First-principles data

When the reaction ScCl2* + F* + HCl(g) → ScCl3* + HF(g) at a top Sc atom (originally bonded to 6 F) on ScF3(100) (6-fold coordinated site) (A = 1.62 nm² per surface cell) is calculated with HSE06-D3(BJ)//r²SCAN+rVV10 (remark: not checked against measurements; a state may be metastable), the ΔE_rxn for the ligand-uptake step is 0.51 eV. We ran RPBE//r²SCAN+rVV10 on the reaction Al* + F* + CH3SH(g) → Al(SCH3)* + HF(g) at a top Al atom (originally bonded to 5 F) on fivefold-coordinated site on the α-AlF3 (01-12) surface (A = 1.92 nm² per surface cell) (remark: not checked against measurements) and found that its ΔE_rxn for the ligand-uptake step is 1.05 eV. When the reaction Hf(hfac)3* + F* + Hhfac(g) → Hf(hfac)4* + HF(g) at a top Hf atom (originally bonded to 5 F and 1 O) on amorphous HfO2 (6.7 F nm⁻²) (A = 1.19 nm² per surface cell) is calculated with rev-vdW-DF2//r²SCAN+rVV10 (remark: not checked against measurements; a state may be metastable; crowded by its periodic images; one patch of a glass that a learned potential made; the surface is metastable, as it has a lower form), the ΔE_rxn for the ligand-uptake step is 1.49 eV. When the reaction Al* + F* + Zn(C2H5)2(g) → Al(C2H5)* + ZnF(C2H5)(g) at a top Al atom (originally bonded to 3 O and 3 F) on fluorinated α-Al2O3(0001) with 15.3 F/nm² (A = 1.37 nm² per surface cell) is calculated with rev-vdW-DF2//r²SCAN+rVV10 (remark: not checked against measurements), the ΔE_rxn for the ligand-uptake step is 1.84 eV.